Computed values

Compound  Symmetry  Case  Method  Cell volume per atom [A^3/atom]
MgCu2ZnO4  P3m1  -  PBE  12.1
TiNbMo₂  Imm2, no. 44  -1.6% uniaxial strain along [100]  PBE  16.3